Calculated properties

formula, symmetry, system, functional, remark, result
interstitial H in amorphous Sn-Zn oxide (Sn:Zn = 1:2), -, -, HISS, "a learned potential made the glass; not checked against measurements; some of its traps are shallow in r2SCAN, and may ionise in a larger cell", "standard deviation of the (+1/-1) charge transition level over sites 0.25 eV; σ[ε(+1/-1)] over sites, any downhill hops included for each charge state 0.23 eV; site-to-site standard deviation of the charge transition level ε(+1/-1) with the -1 state restricted to the hydride 0.27 eV"
ordered Hf0.5Zr0.5O2, "Pc, #7", "N–Y defect pair (N_O–Y_Zr), polar orthorhombic phase, Hf and Zr in alternate (001) planes, charge +3, spin 1/2, on the O site with 1 Hf and 2 Zr at a mean 2.11 Å, about C1 symmetry, nucleus: O with 1 N at 1.33 Å, 2 Hf at 2.24 to 2.25 Å and 1 Zr at 2.69 Å, 1.33 Å from the atom with the most spin", r2SCAN on HSE06 geometries, in a test radical the isotropic part was over 25% off the all-electron value, isotropic part of the ¹⁷O hyperfine tensor -32.2 MHz; anisotropic ¹⁷O hyperfine coupling constant b (A∥ = a + 2b) -38.3 MHz
Mg-doped monoclinic HfO2 (P21/c) with Mg on 6.25% of cation sites and charge-compensating vacancies on 3.12% of O sites, -, "clamped to the polar phase's (001) plane at -2% biaxial strain, in its own lowest orientation, one quasi-random Hf30Mg2O62 cell", PBEsol, not checked against measurements, energy relative to the polar orthorhombic Pca2_1 film -49.5 meV per formula unit
"Ir_3 on H-terminated Si(100)-(2×1), one H per dimer atom", -, "lowest form found, including any reaction with the surface", PBEsol, "the same calculation in r2SCAN+rVV10 missed its lab check; an atom lies within the surface; may include a change of the surface itself; it reacts with the surface, and a lower structure may well be missing", energy per atom to break the cluster up completely into isolated adatoms on the surface 0.71 eV
In-Ga-O in the amorphous phase (In:Ga at. ratio 2:1), -, "O atom (bonded to 2 In and 1 Ga; 2.45 Å from the defect) at an O vacancy holding two H (charge +2; as one H on metal and a hydroxyl; the missing O was bonded to 4 In; nearest metals In at 2.1 Å, In at 2.2 Å, In at 2.5 Å, In at 2.6 Å and Ga at 3.6 Å)", HSE06 on r2SCAN geometries, such values missed their lab check; a learned potential made the glass, ¹⁷O quadrupolar coupling constant C_Q 4.40 MHz
elementary step RuCl2(CO)3* → RuCl2(CO)2* + CO* on Ru(0001) at an Al precoverage of 13.8 nm⁻², -, 1.02 nm² cell, r2SCAN+rVV10//rev-vdW-DF2, "the same calculation in rev-vdW-DF2 missed its lab check on clean surfaces' barriers; the surface itself rearranges; only an estimate, as no saddle converged", "Ea,app (from the gas-phase reactant) -2.56 eV; ETS(covered) − ETS(clean), both relative to the gas phase 2.66 eV"
bixbyite In2O3, Ia-3, "Tc on In's site, charge +3, spin 1/2, on the In site with 6 O at a mean 2.19 Å, about C2 symmetry, nucleus: In with 5 O at 2.08 to 2.20 Å, 3.48 Å from the atom with the most spin, mean of 2 alike", DD-PBE0 on HSE06 geometries, "the sign means little, as η is near 1", ¹¹⁵In nuclear quadrupole coupling constant 79.3 MHz
gas-phase dissociative electron attachment e⁻ + Y(NH2)(OEt)2 → Y(OEt)2⁻ + NH2, -, -, r2SCAN-D4//ωB97X-D3(BJ), not checked against measurements, thermodynamic energy threshold E_thr at 0 K 3.19 eV
"hydroxylated anatase TiO2(001), with 4.7 terminal OH per nm²", -, "surface O atom (bonded to 2 Ti, and to Zr of the adsorbate; 1.2 Å below the adsorbate-free surface's top heavy atom; one of 2 alike) beside intact adsorbed ZrCl4, coverage 0.78 per nm²", r2SCAN ΔSCF on r2SCAN+rVV10 geometries, "its lab check passed, but had no case like this; the real surface's full reconstruction is left out", "EB(O 1s) (adsorbate-free surface E_vac = 0, calibrated to one experimental line) 535.46 eV; O 1s binding energy shift relative to the substrate peak -0.19 eV; ΔBE_initial(O 1s) vs. substrate peak -0.31 eV; O 1s core-level shift from the substrate line (final-state part only) 0.12 eV"
"Al_6 on OH-covered monoclinic HfO2(-111) (terminal OH: 2.3 nm⁻², bridging OH: 2.3 nm⁻²)", -, lowest heaped or upright form, r2SCAN+rVV10, -, "minimum Al-Al interatomic distance in the cluster 2.47 Å; shortest distance to a surface O atom 1.84 Å; net spin magnetization of the cluster by Hirshfeld partitioning 0.0 Bohr magnetons; E_adh (vs. isolated cluster at its as-adsorbed geometry, positive if bound) 5.76 eV"
the first transition state in the aqueous cleavage of the Si-N bond of Si(OH)3-NHSi(OH)3 (a cluster model of silicon nitride) by H2PO4⁻, -, "3 further explicit waters, etchant at 1 mol/L, associative path; at this point: Si-O forms", ωB97M-V/SMD//B3LYP-D4, -, Wiberg index of the scissile Si–N bond to the leaving group 0.54; IAO partial charge of the central Si 1.88 e; net atomic charge of the leaving N from IAO population analysis -0.99 e; WBI of the forming Si–O bond 0.22
reaction H2O2 + In(OH)2(NHInF(OH)(H2O))(H2O) → InF(OH)(OOH)(H2O) + In(OH)2(NH2)(H2O) in water, -, "undissociated molecules at 1 mol/L in pure water, no explicit solvent", ωB97M-V/C-PCM//B3LYP-D4, checked against only a few measurements, ΔG at 25 °C 24.3 kJ/mol
the reactant complex of the gas-phase protolysis Pt(MeCp)(CH3)2F + HF → Pt(MeCp)(CH3)F2 + CH4, -, singlet, ωB97X-D3(BJ), -, interatomic distance R(Pt-C) for the bond cleaved during the reaction 2.05 Å; Mayer bond order (MBO) of the Pt–C bond cleaved during the reaction 0.92; interatomic distance R(H-F) for the bond cleaved during the reaction 0.98 Å; Mayer bond order (MBO) of the H–F bond cleaved during the reaction 0.83; r_Pt–F (bond formed during the reaction) 3.52 Å; Mayer bond order (MBO) of the Pt–F bond created during the reaction 0.05
a single Fe adatom at a close-packed step of Rh(100), -, -, transition-state theory on r2SCAN+rVV10 with PBEsol's prefactor, this method missed its lab check on barriers; the program warned about an electronic state; the slab's magnetism may be an artefact, per-path rate constant for adatom hopping on the terrace at 25 °C 0.00024 s⁻¹; per-path rate constant for adatom hopping on the terrace at 100 °C 0.43 s⁻¹; per-path rate constant for adatom hopping on the terrace at 250 °C 2200 s⁻¹; per-path rate constant for adatom hopping on the terrace at 400 °C 250000 s⁻¹
alpha-tellurium(IV) oxide, -, Ir substituting for Te, G0W0 from r2SCAN + r2SCAN relaxation energies, "spin-orbit coupling matters here, and is left out; less sure for a partly filled d or f shell; the host's gap may be too narrow; not converged with the cell's size; not checked against measurements", E(0/-) - E_VBM 2.04 eV; E(-/3-) - E_VBM 3.04 eV
the reactant complex of the gas-phase ligand exchange Rh(CH2CHCH2)3 + Al(N(CH3)2)3 → Rh(CH2CHCH2)2(N(CH3)2) + Al(CH2CHCH2)(N(CH3)2)2, -, singlet, ωB97X-D3(BJ), -, interatomic distance R(Rh-C) for the bond cleaved during the reaction 2.13 Å; Mayer bond order (MBO) of the Rh–C bond cleaved during the reaction 1.77; interatomic distance R(Al-N) for the bond cleaved during the reaction 1.78 Å; Mayer bond order (MBO) of the Al–N bond cleaved during the reaction 1.11; r_Rh–N (bond formed during the reaction) 4.65 Å; Mayer bond order (MBO) of the Rh–N bond created during the reaction 0.00
Ge(110):H (1 ML H on the top Ge atoms) after adsorption of 8.8 O per nm², -, "reaction 1/2 O2(g) → O(surface), 1.36 nm² cell", HSE06//r2SCAN+rVV10, r2SCAN+rVV10 missed its lab check on metals, average ΔE of reaction over the coverage range from zero to the present coverage -2.63 eV; mean reaction energy between 4.4 nm⁻² and this coverage -2.61 eV
ZrCl4 adsorbed on low-cristobalite SiO2(101) with a surface Cl density of 4.9 nm⁻², -, "coverage 0.61 per nm², intact", rev-vdW-DF2//r2SCAN+rVV10, not checked against measurements, adsorption energy (negative if bound) -0.31 eV
zinc-blende Si0.5Ge0.5, "F-43m, #216", "interstitial Co atom, an ordered alloy, charge +1, spin 1, about Td symmetry, nucleus: Ge with 4 Si at 2.40 Å, 4.86 Å from the atom with the most spin, mean of 4 alike", PBEsol on HSE06 geometries, the isotropic part lacks core polarization, isotropic ⁷³Ge hyperfine constant 1.62 MHz; ⁷³Ge axial hyperfine parameter b (defined by A∥ = a + 2b) 0.03 MHz
MgO (magnesium monoxide), -, "Ga–vacancy defect pair (Ga_Mg–V_O), charge 0, spin 1/2, about C4v symmetry, nucleus: Mg with 5 O at 2.06 to 2.11 Å, 2.86 Å from the atom with the most spin, mean of 4 alike", HSE06, the isotropic part lacks core polarization, smallest-magnitude principal value of the ²⁵Mg hyperfine tensor -5.67 MHz; principal value of A(²⁵Mg) with the second-largest magnitude -5.69 MHz; ²⁵Mg principal hyperfine coupling constant of largest magnitude -7.93 MHz
cyclopentadiene adsorbed on Al/Ru-terminated RuAl(110), -, -, rev-vdW-DF2, -, "ΔZPE of adsorption 0.03 eV; adsorbate net charge from Bader charge analysis -0.54 e; adsorbate-induced work function change, one adsorbate per 1.01 nm² -0.61 eV; maximum harmonic vibrational wavenumber of the adsorbate 3075 cm-1"
cubic boron monoarsenide, -, "Cr substituting for B, in its lowest form at each charge", HSE06, not checked against measurements, "trace of the relaxation volume tensor for q = -1, EF at the VBM 17.0 Å^3; defect relaxation volume in charge state -1 at EF = E_CBM 18.1 Å^3; rate of change of the formation energy with equibiaxial tensile strain in (001), charge -1, Fermi level at the top of the valence band -235 meV/%; strain derivative of the defect formation energy for uniaxial stress along [110] (tensile strain positive), charge state -1, EF at the VBM, minimum over defect orientations -154 meV/%; maximum strain derivative of the defect formation energy over orientations, uniaxial tension along [110], charge state -1, Fermi level at the VBM -77 meV/%"
amorphous In-Ga-Zn oxide (In:Ga:Zn = 1:3:2), -, "O atom (bonded to 2 Ga and 1 Zn at 1.85 to 1.92 Å), defect-free, quenched sample 8", r2SCAN, such values missed their lab check; a learned potential made the glass, ¹⁷O quadrupolar coupling constant C_Q 5.76 MHz; EFG asymmetry parameter η 0.22
the gas-phase reaction [AlH2Me]2 → 2 AlH2Me, -, -, a collision-limit estimate on r2SCAN-D4//PBE0-D3(BJ), not checked against measurements, "maximum possible log10 k∞ at 200 °C, k∞ in s⁻¹ 1.5; maximum possible log10 k∞ at 300 °C, k∞ in s⁻¹ 4.5; maximum possible log10 k∞ at 400 °C, k∞ in s⁻¹ 6.6"
amorphous In-Ga oxide (In:Ga = 1:2), -, "O atom (neighbours Ga at 1.84 Å (which has 4 O), Ga at 1.90 Å (5 O), Ga at 1.98 Å (5 O); 2.42 Å from the defect) at an O vacancy with two H 3.5 and 4.1 Å away (charge 0; as two H on metals; the missing O was bonded to 1 In and 2 Ga; the metals nearest to the vacant site are Ga at 2.0 Å, In at 2.0 Å, Ga at 2.3 Å, In at 3.0 Å and In at 3.5 Å)", HSE06 ΔSCF on r2SCAN geometries, not checked against measurements; a learned potential made the glass, O 1s binding energy relative to the average for oxygen in the defect-free film -0.34 eV
oxygen vacancy with added hydrogen near the interface between Si4O5N2 and (001) silicon, -, 4.7 Å into the amorphous Si4O5N2 from interface 1, HISS, one site in one model; not checked against measurements, "H binding energy at fixed charge state q = 0 (free-atom reference, positive = bound) 3.33 eV; dissociation energy to release a free H atom with the Fermi level at the CBM of Si (positive if bound) 3.33 eV"
wurtzite-phase Al0.67Sc0.33N in which 4.17% of the anions are replaced by carbon and 4.17% by oxygen, -, "stress-free, one quasi-random Al32Sc16C2N44O2 cell, uniform polarization reversal through the layered hexagonal structure", r2SCAN+rVV10, -, saddle-point volume per cation site 22.00 Å^3; c/a (TS) 1.276; computed band-gap energy (at the transition state) 1.5 eV
"Sn-substituted Pca2₁ HfO2, 6.25% of cation sites", -, "clamped to the polar phase's (111) plane at +2% biaxial strain, in its own lowest orientation, one quasi-random Hf30Sn2O64 cell", PBEsol, not checked against measurements, shortest cell edge in the pseudocubic setting 5.054 Å; middle pseudocubic lattice parameter 5.075 Å; longest pseudocubic lattice parameter 5.293 Å
"(010)-oriented β-Ga2O3 with a hydroxylated surface (terminal OH: 5.8 × 10¹⁴ cm⁻², bridging OH: 5.8 × 10¹⁴ cm⁻²)", -, "O atom (in HO2; bonded to H and O) of the adsorbed product of the step OH* + H2O2 → OOH* + H2O, coverage 0.73 per nm²", r2SCAN+rVV10, the product may have lower forms, O-H bond distance 0.97 Å; O–O bond length 1.46 Å; height z (z = 0 at the top heavy atom of the adsorbate-free surface) 0.2 Å
sapphire (aluminum(III) oxide), -, "Na substituting for Al, charge -1, spin 1/2, about C1 symmetry, nucleus: O with 3 Al at 1.87 to 1.96 Å and 1 Na at 2.10 Å, with the most spin", DD-PBE0 on HSE06 geometries, -, isotropic part of the ¹⁷O hyperfine tensor -55.8 MHz; anisotropic ¹⁷O hyperfine coupling constant b (A∥ = a + 2b) -110 MHz; e²qQ/h for ¹⁷O -11.5 MHz; Voronoi atomic spin population ρ 0.678 electrons
the reaction Al(N(CH3)2)(C2H5)* → Al(N(CH3)2)* + C2H5* on Al-terminated D023-ZrAl3(110), -, -, rev-vdW-DF2, -, "breaking Al-C bond distance at the TS 2.62 Å; absolute value of the transition-state imaginary frequency, frozen slab 70 cm-1; q_Bader(ads) at the TS -1.06 e; change in forward activation energy on including zero-point energy -0.05 eV"
Pb2ZrTiO6 (lead zirconate titanate 50/50), "R3m, #160", interstitial Ni atom, HSE06, a lower state may be missing; less sure for a partly filled d or f shell; the host's gap is unsure; this method missed its lab check, E_CBM - E(+/0) 0.05 eV